LaPd2Sb2 [P4/nmm, #129] | r2SCAN+rVV10 | volume per atom 23 Å3/atom
Y16Mo15PoO48 [P-1, #2] | r2SCAN+U | volume per atom 13 Å3/atom